TaSn2PtSe8 (Pm, No. 6), neutral selenium vacancy (site 2 of 8), 36 atoms/cell
functional: HISS
remark: doubtful: the average over energy may be far from the value at the Fermi level itself, and can even change the other way
DOS near E_F (about ±0.4 eV): 0.131 states/eV per atom

Ti2ZnN (P63/mmc, No. 194), fluorine on the nitrogen site, 1 of 8 replaced
functional: PBEsol+U
DOS near E_F (about ±0.4 eV): 0.578 states/eV per atom

A15 Nb3Pt
functional: r²SCAN
remark: doubtful: differences from other cells or methods may come from unequal k-meshes, smearings or other settings
DOS near E_F (about ±0.4 eV): 1.070 states/eV per atom

Rh4Sn3As (Pm, No. 6), nickel on the rhodium site (next to 1 As, 2 Rh and 5 Sn), 1 of 16 replaced
functional: PBEsol
DOS near E_F (about ±0.4 eV): 0.433 states/eV per atom

TiAl2 (P63/mmc, No. 194), vanadium on the titanium site, 1 of 12 replaced
functional: LDA
DOS near E_F (about ±0.4 eV): 0.516 states/eV per atom

LaPu2B6C3 (R-3m, No. 166)
functional: LDA
remark: not the ground state
DOS near E_F (about ±0.4 eV): 0.988 states/eV per atom
degree of spin polarisation around E_F: 70.29 %
maximum site-projected spin moment: 4.530 μ_B

TaW4S8Se2 (P1, No. 1), arsenic on the selenium site (site 2 of 2), 1 of 4 replaced
functional: GFN1-xTB (tight binding)
remark: doubtful: the average over energy may be far from the value at the Fermi level itself, and can even change the other way
DOS near E_F (about ±0.4 eV): 0.365 states/eV per atom

MnRh4AuGa2 (P4/mmm, No. 123), aluminum on the gallium site (next to 4 Au and 8 Rh), 1 of 8 replaced
functional: r²SCAN
DOS near E_F (about ±0.4 eV): 0.761 states/eV per atom
degree of spin polarisation around E_F: 26.53 %
total spin magnetic moment of the cell: 13.18 μ_B
maximum site-projected spin moment: 3.478 μ_B

MgRh6SiAs3 (P-6m2, No. 187), neutral arsenic vacancy, 33 atoms/cell
functional: HSE06
DOS near E_F (about ±0.4 eV): 0.340 states/eV per atom

YbPdTl (P31m), Ga substituting for Tl, 1 in 9
functional: LDA
DOS near E_F (about ±0.4 eV): 0.440 states/eV per atom

Ti4C2PSe (P-6m2, No. 187), germanium on the carbon site, 1 of 8 replaced
functional: PBEsol
DOS near E_F (about ±0.4 eV): 0.435 states/eV per atom

MoCuAl4 (P4/mmm)
functional: r²SCAN
DOS near E_F (about ±0.4 eV): 0.480 states/eV per atom

BaMoSbO6 (P312, No. 149), neutral native antimony interstitial, 27 atoms/cell
functional: PBEsol
remark: doubtful: the cell isn't fully relaxed
DOS near E_F (about ±0.4 eV): 0.104 states/eV per atom

Be17Zr2 (R-3m), Y substituting for Zr, 1 in 4
functional: vdW-DF3-opt1
DOS near E_F (about ±0.4 eV): 0.167 states/eV per atom

Ti2Pt2S3Se5 (Pm, No. 6)
functional: GFN1-xTB (tight binding)
DOS near E_F (about ±0.4 eV): 0.986 states/eV per atom

Ba2YHfO6 (Fm-3m, No. 225)
functional: HSE06
DOS near E_F (about ±0.4 eV): 0.614 states/eV per atom